NaAuS3 (C2/c) | HSEsol | computed E_g^dir: 2.714 eV | harmonic average of the effective mass of holes over crystal directions: 1.097 m_e
HfTiGe2C4 (P3m1) | DFT-HSE06 | computed band gap: 1.98 eV
Al2AsSb (P3m1) | DFT-HSE06 | heat of formation: -0.41 eV/atom
PbCd3Se2Te2 (Amm2) | evGW0@r²SCAN | computed E_g^dir: 1.950 eV
Ge4Si3C (Pm) | DFT-HSE06 | density of electronic states g(E) within roughly 0.2 eV on either side of the Fermi level: 0.046 states/eV per atom
Hf2V3Pt (R-3m) | DFT-PBEsol | density of electronic states g(E) within roughly 0.2 eV on either side of the Fermi level: 0.807 states/eV per atom
HfRuI6 (P-31m), biaxially strained by +1.5% in the (0001) plane, cell otherwise fixed | HSE06+D3 (remark: without LO-TO splitting) | highest phonon wavenumber at q = 0 (without LO–TO splitting): 208 cm-1
TiMnRhSi (F-43m) | PET-OMat-S (machine-learned potential) | heat of formation: -0.76 eV/atom